DFT results

AlTlNa2F6 in R3, rhombohedral / r2SCAN meta-GGA / CBM effective mass 0.92 mₑ
U2PS in R-3m, rhombohedral / r2SCAN meta-GGA / U 6d electron count per atom (filled states) 2.5 / U 5f electron count per atom (filled states) 3.0 / occupied U 5f band centre relative to EF -0.81 eV / P 3p electron count per atom (filled states) 3.4 / occupied P 3p band centre relative to EF -3.11 eV / S 3p electron count per atom (filled states) 4.2
Cr2CaF12 in P-1, triclinic / r²SCAN+U+rVV10 / average Bader charge of Ca 1.72 e / average Bader charge of Cr 2.49 e / average Bader charge of F -0.56 e
ZnNiSrGe2 in I-4m2, tetragonal / r2SCAN meta-GGA / imaginary part of the interband dielectric function at 3 eV 11 / imaginary part of the interband dielectric function at 5 eV 8.7
Al3CuCo2Zr3 in P-62m, hexagonal / r2SCAN meta-GGA / d ln M/d ln V 1.98 / inverse volume compressibility 137 GPa
Pt3NiLa4 in Pmm2, orthorhombic / r2SCAN meta-GGA / product of resistivity and electron mean free path along the least favourable axis 19.9 ×10⁻¹⁶ Ω m²
Au2PdSr in R-3m, rhombohedral / r2SCAN meta-GGA (remark: metallic, and in good metals electrons carry most of the heat) / K/μ 2.87 / longitudinal sound velocity 3.49 km/s / vt 1.70 km/s / average sound speed v_avg 1.91 km/s / T_Debye 206 K / κ_min 0.50 W/m-K
PtLuGe in Pnma, orthorhombic / r2SCAN meta-GGA / real permittivity ε′ at 633 nm 3.4 / imaginary permittivity ε″ at 633 nm 14
Ga12AgY4 in Im-3m, cubic / r2SCAN meta-GGA / E_form -0.54 eV atom⁻¹
CaAu10Ga2 in Fmmm / r2SCAN meta-GGA / real permittivity ε′ at 633 nm -17 / imaginary permittivity ε″ at 633 nm 17
TiAg3TlSe4 in P-43m, cubic / r²SCAN+rVV10 / electron effective mass for density of states calculations 2.7 mₑ / NC (300 K) 1.1e+20 cm⁻³ / energy separation to the next conduction band 0.35 eV / mh* 0.76 mₑ / hole density-of-states effective mass 2.2 mₑ / 300 K effective density of valence-band states NV 7.9e+19 cm⁻³
AlRu3Ta2 in P4/mmm, tetragonal / r2SCAN meta-GGA / K0 250 GPa
MnPbLiO4 in Imma, orthorhombic / r²SCAN+U / Mn spin moment magnitude (with SOC) 3.39 Bohr magnetons
OsCs2Cl5F in I4mm, tetragonal / r²SCAN+rVV10 / Vzz at the Cs nucleus -3.52 ×10²¹ V/m² / ηQ(Cs) 0.98 / magnitude of the Cs quadrupole coupling constant 0.292 MHz / highest pure quadrupole resonance frequency of cesium 0.056 MHz / Vzz at the F nucleus 12.7 ×10²¹ V/m² / ηQ(F) 0.00
AuCoZr2 in Amm2, orthorhombic / r2SCAN meta-GGA / plasma energy 2.52 eV / rms band velocity at the Fermi level 3.41 ×10⁵ m/s / ρ·λ 28.1 ×10⁻¹⁶ Ω m² / minimum plasma frequency 2.11 eV / maximum plasma energy ħω_p 2.89 eV / ρλ product along the best axis 22.7 ×10⁻¹⁶ Ω m²
PuCdKBr6 in P-31c, trigonal / r²SCAN+rVV10 / Js 0.18 T
SnFeCs2Br6 in Immm, orthorhombic / r²SCAN+U+rVV10 / Fe spin moment magnitude (with SOC) 3.60 Bohr magnetons
InMn2Y6 in Immm, orthorhombic / r2SCAN meta-GGA / magnetic moment 0.00 μ_B/atom
ScTl3S3 in P21/m, monoclinic / r²SCAN+rVV10 / Vzz at the Sc nucleus 0.65 ×10²¹ V/m² / ηQ(Sc) 0.68 / magnitude of the Sc quadrupole coupling constant 3.47 MHz / highest pure quadrupole resonance frequency of scandium 0.707 MHz
Pa2ThLa3N6 in C2/m, monoclinic / r2SCAN meta-GGA / Vzz at the Th nucleus 41.3 ×10²¹ V/m² / ηQ(Th) 0.05 / magnitude of the Th quadrupole coupling constant 3108 MHz / highest pure quadrupole resonance frequency of thorium 932 MHz
PaSnBr6 in C2/m / r²SCAN+rVV10 / effective mass of electrons in the layer plane 4.7 mₑ / electron effective mass for density of states calculations 9.6 mₑ / NC (300 K) 7.4e+20 cm⁻³ / separation between the lowest conduction band and the next one of the same spin 0.06 eV / hole density-of-states effective mass 22 mₑ / 300 K effective density of valence-band states NV 2.6e+21 cm⁻³
GaSbO3 in R-3, rhombohedral / r²SCAN+rVV10 / CBM effective mass 1.20 mₑ
Na2BeGe2O6 in Fdd2 / r2SCAN meta-GGA / effective mass of electrons along the crystallographic b axis 0.45 mₑ / electron effective mass along c 0.46 mₑ / electron effective mass along [100] 0.47 mₑ
Zr2CrB6 in P6/mmm / r2SCAN meta-GGA / magnitude of the Cr quadrupole coupling constant 10.0 MHz / highest pure quadrupole resonance frequency of chromium 5.00 MHz / Vzz at the B nucleus -0.58 ×10²¹ V/m² / ηQ(B) 0.15 / magnitude of the B quadrupole coupling constant 0.571 MHz / highest pure quadrupole resonance frequency of boron 0.287 MHz